Computed values

r²SCAN+rVV10 run on PbCeThO6 (space group No. 44) finished: mass per unit volume = 9.19 g/cm3, E_hull (compound itself excluded from the hull) = 113 meV/atom, cohesion energy = 6.34 eV/atom